DFT results

crystal, system, theory, remark, result
Si40C44H60 model of a-SiC:H at 42 at% H, "reaction Si-Si + H2 → Si-H + H-Si of one molecule with one Si-Si bond, at one 2.29 Å bond picked for a low transition state, with the attacked Si bonded to 2 C and 2 Si, and the leaving Si to 1 H, 2 C and 1 Si at angles of 94°, 107° and 116° to the bond", PBE0-D3(BJ) on r2SCAN+rVV10 geometries, the same calculation in r2SCAN+rVV10 missed its lab check on reaction energies; the glass is a bond-switching model; other bonds change too, "energy change on reaction, starting from the free gas and the gas-free glass (negative when favoured) 0.10 eV"
Si(100) 2×1 with both atoms of every dimer bearing one Cl, "etch step (*Si)SiCl3 → *SiCl + SiCl2(g) (SiCl2 leaving; once the site has reacted with 2 Cl2; Ge in place of one of the site's Si neighbours), 1.18 nm² supercell", rev-vdW-DF2//r2SCAN+rVV10, r2SCAN+rVV10 missed its lab check on desorption; includes the strain of a crowded layer, reaction energy to the separated products 0.65 eV; product desorption energy 0.22 eV
reaction Ir(acac)2* + O* → Ir(acac)* + CH3C(O)2CHC(CH3)O* on Ir(111), acac: acetylacetonate, RPBE//rev-vdW-DF2, this method puts whole depositions too far uphill, reaction energy with each species adsorbed separately -0.33 eV
otherwise bare Si(001)-2×1 with a single-atomic-layer Ge termination, "reaction PH2* → PH* + H* (decomposition of an adsorbed fragment; the group's H moves to a surface Ge atom that is two bonds from its site, and its P atom bonds to a surface Ge atom that is two bonds from its site) at the two atoms of one dimer (Ge-PH2 and Ge-H), 2.36 nm² supercell", RPBE//r2SCAN+rVV10, "not checked against measurements; a state with two lone dangling bonds may have a lower, spin-polarized form", "net energy change on reaction, ΔE 0.73 eV"
reaction Ni(CH3N(CH3)CH2CHN(CH3)CH3)Cl2* → NiCl2* + CH3N(CH3)CH2CHN(CH3)CH3* on Ni-terminated δ-Ni2Si(100) (axes b < a < c), -, optB88-vdW//rev-vdW-DF2, this method puts whole depositions too far uphill, reaction energy with each species adsorbed separately -0.36 eV
amorphous SiN:H containing 20 at.% hydrogen (modeled as Si44N62H26), "reaction Si-N + H2 → Si-H + H-N of one molecule with one Si-N bond, at a typical 1.8 Å bond making Si–N–Si angles of 113° and 140°, target Si bonded to 4 N, leaving N to 3 Si", r2SCAN+rVV10, this method missed its lab check on reaction energies; the glass is a bond-switching model, "energy change on reaction, starting from the free gas and the gas-free glass (negative when favoured) 1.29 eV"
reaction H2O* + O* → 2 OH* on Si-terminated tetragonal MoSi2(112) precovered with 14.5 O per nm², supercell area of 1.24 nm², rev-vdW-DF2, not checked against measurements; the surface itself rearranges; the layer rearranges into a lower form than its reference; the layer has a lower arrangement that the search missed; may include a further rebuilding of the surface, reaction energy with each species adsorbed separately 0.06 eV
"CH3OH(a) → CH3O(a) + H(a) on the Si-terminated (111) face of TiSi2, Strukturbericht C54", -, r2SCAN+rVV10//rev-vdW-DF2, not checked against measurements, reaction energy with each species adsorbed separately -0.86 eV
vitreous Si4O5N2, "reaction Si-O + HF → Si-F + H-O of one molecule with one Si-O bond, single typical site: bond length 1.59 Å, Si under attack with 4 O neighbors, departing O with 2 Si neighbors and a bond angle of 128°", r2SCAN+rVV10, this method missed its lab check on reaction energies; a learned potential made the glass; the attacked bond doesn't fully break, "energy change on reaction, starting from the free gas and the gas-free glass (negative when favoured) 0.60 eV"
dissociation of cyclo[CH2CH2CH2CHCH]* into cyclo[CH2CH2CHCHCH]* and H* on the Si-terminated IrSi(011) surface (axes b < a < c), -, r2SCAN+rVV10//rev-vdW-DF2, not checked against measurements, reaction energy with each species adsorbed separately -0.50 eV
elementary step SiHN(CH3)2* + * → SiN(CH3)2* + H* on Mo3Si(110) with Si termination, -, rev-vdW-DF2, not checked against measurements, reaction energy with each species adsorbed separately 0.27 eV
dissociation of adsorbed P2 into 2 adsorbed P atoms on Ni/Si-terminated NiSi(111), -, rev-vdW-DF2, not checked against measurements, reaction energy with each species adsorbed separately -0.66 eV
clean Ru(0001) surface, "reaction EtOH → OEt* + H* (by O-H scission; EtOH = ethanol), surface cell area 1.01 nm²", optB88-vdW//r2SCAN+rVV10, not checked against measurements, "reaction energy to the adsorbed products, relative to the separated reactants -1.49 eV"
elementary step SiF3N(CH3)2* + * → SiF2N(CH3)2* + F* on CoSi2(111) with Si termination, -, RPBE//rev-vdW-DF2, not checked against measurements, reaction energy with each species adsorbed separately -0.49 eV
clean Cu(111) surface, "reaction Ta(NMe2)5 → C10H29N5Ta* + H* (by C-H scission; Ta(NMe2)5 = pentakis(dimethylamido)tantalum) at a full inhibitor layer of acetylacetone (enol) (bound by Hacac → C5H7O2* + ½ H2; 2.7 per nm²), less one molecule per cell,, surface cell area 1.48 nm²", r2SCAN+rVV10, "not checked against measurements; a product has no bond to the surface, and might desorb; the inhibitors move aside, over an unknown barrier", "reaction energy to the adsorbed products, relative to the separated reactants -0.45 eV"
a-TiO2 (4.1 OH/nm²), "reaction O-H* + Hf(OiPr)4 → O-Hf(OiPr)3* + iPrOH (Hf(OiPr)4 = tetraisopropoxohafnium), surface cell area 1.46 nm²", rev-vdW-DF2//r2SCAN+rVV10, not checked against measurements; includes a surface proton's move; one patch of a glass that a learned potential made; the path is probably at a poor site, "reaction energy to the adsorbed products, relative to the separated reactants -2.04 eV; reaction energy from the separated reactants to the separated products -1.09 eV; overall energy change from isolated reactants to isolated products (with annealing of the surface) -1.61 eV; desorption energy of the gaseous by-product 0.95 eV"
amorphous SiO2 with 4.1 OH per nm², "reaction O-H* + SiMe(NMe2)3 → O-SiMe(NMe2)2* + HNMe2 (SiMe(NMe2)3 = tris(dimethylamino)(methyl)silane), 1.45 nm² cell", HSE06-D3(BJ)//r2SCAN+rVV10, not checked against measurements; one patch of a glass that a learned potential made; the slab has a lower form, "reaction energy to the adsorbed products, relative to the separated reactants -1.61 eV; reaction energy from the separated reactants to the separated products -1.36 eV; desorption energy of the gaseous by-product 0.25 eV"
clean monoclinic ZrO2(-111) surface, "ligand transfer O* + CCl4 → O-CCl3* + Cl*, which hands Cl to a top Zr atom (originally bonded to 6 O), 1.33 nm² supercell", r2SCAN+rVV10, not checked against measurements; the ligand ends on another atom, reaction energy relative to the separated reactants -3.32 eV
amorphous Hf2Si2O5N2, "reaction Si-N + H2O → Si-OH + H-N of one molecule with one Si-N bond, lowest found in a search over such bonds", rev-vdW-DF2 on r2SCAN+rVV10 geometries, the same calculation in r2SCAN+rVV10 missed its lab check on reaction energies; a learned potential made the glass; the search is unsure in glasses with a metal, "energy change on reaction, starting from the free gas and the gas-free glass (negative when favoured) -2.06 eV"
dissociation of adsorbed cyclo[C(CHCH3)CHCHCHCH] into cyclo[C(CHCH2)CHCHCHCH]* and H* on Ni(111), -, r2SCAN+rVV10//rev-vdW-DF2, not checked against measurements, reaction energy with each species adsorbed separately -0.38 eV
splitting of CH3NH* into CH3* and NH* on the Al3Ta(110) surface with aluminum as the outermost layer, -, RPBE//rev-vdW-DF2, not checked against measurements, reaction energy with each species adsorbed separately -0.20 eV
bare a-HfO2, "reaction [C2H6N]* + MoCl5 → Cl* + [C2H6N]MoCl4* at a full inhibitor layer of (dimethylamino)trimethylsilane (bound by SiMe3(NMe2) → SiC3H9* + C2H6N*; 0.8 per nm²), surface cell area 1.19 nm²", r2SCAN+rVV10, not checked against measurements; one patch of a glass that a learned potential made, "reaction energy to the adsorbed products, relative to the separated reactants -3.27 eV; reaction energy from the separated reactants to the separated products -1.18 eV"
β-Si3N4(0001) terminated with 6.0 NH2/nm² and 6.0 NH/nm², "etch step (*N)2(*NH)SiF + ClF3(g) → (*N)2SiF2 + *NH(ClF2) (ClF3 breaking the Si-N back bond (to *NH)), 1.50 nm² supercell", HSE06-D3(BJ)//r2SCAN+rVV10, not checked against measurements, reaction energy relative to the separated reactants 1.63 eV
CHCCCH* dissociation to CHCCC* + H* at the (321) surface of molybdenum, -, r2SCAN+rVV10//rev-vdW-DF2, not checked against measurements, reaction energy with each species adsorbed separately -0.41 eV
CCCCC* dissociation into CCC* and C2* on the Al/Ir-terminated IrAl(110) surface, -, r2SCAN+rVV10//rev-vdW-DF2, not checked against measurements, reaction energy with each species adsorbed separately -0.25 eV
surface reaction Al(CH3)F(a) → AlF(a) + CH3(a) over Al-terminated TiAl(110) (γ phase), -, optB88-vdW//rev-vdW-DF2, this method puts whole depositions too far uphill, reaction energy with each species adsorbed separately 0.58 eV
W(110) clean surface, "reaction RuO4 → RuO3* + O* (dissociative adsorption), 1.13 nm² supercell", rev-vdW-DF2//r2SCAN+rVV10, not checked against measurements; other bonds change too, reaction energy from separated reactants to product -8.70 eV
CH3C* dissociation into CH3* and C* on Rh(111), -, rev-vdW-DF2, not checked against measurements, reaction energy with each species adsorbed separately 0.89 eV
"Ge(111) with a full layer of Cl, one on each top Ge atom", "etch step (*Ge)GeCl3 + HCl(g) → *GeH + GeCl4(g) (HCl breaking the last Ge-Ge back bond; once the site has reacted with 2 HCl), 1.25 nm² supercell", HSE06-D3(BJ)//r2SCAN+rVV10 with a ωB97M-V cluster correction, not checked against measurements; includes the strain of a crowded layer; other bonds change too, "reaction energy from the separated reactants to the separated products -1.41 eV; reaction energy from the separated reactants to the adsorbed products, before desorption -1.96 eV; product desorption energy 0.56 eV"
"C2H5* → CH3* + CH2* on Si-terminated RhSi(011) (MnP type, lattice parameters b < a < c)", -, RPBE//rev-vdW-DF2, not checked against measurements, reaction energy with each species adsorbed separately 0.40 eV
"model native oxide of Mo: a-MoO3, 4.1 OH nm⁻²", "reaction O-H* + Ru(EtCp)2 → O-Ru(EtCp)* + EtCpH (Ru(EtCp)2 = bis(ethylcyclopentadienyl)ruthenium), surface cell area 1.46 nm²", optB88-vdW//r2SCAN+rVV10, not checked against measurements; one patch of a glass that a learned potential made, "reaction energy to the adsorbed products, relative to the separated reactants -0.94 eV; reaction energy from the separated reactants to the separated products 0.31 eV; overall energy change from isolated reactants to isolated products (with annealing of the surface) 0.37 eV; desorption energy of the gaseous by-product 1.25 eV"
reaction Si2H6* + Cl* → SiH3SiH2* + HCl* on Si-terminated ZrSi2(021) (axes c < a < b), -, r2SCAN+rVV10//rev-vdW-DF2, not checked against measurements; a pose with a barely broken bond is lower, reaction energy with each species adsorbed separately 0.64 eV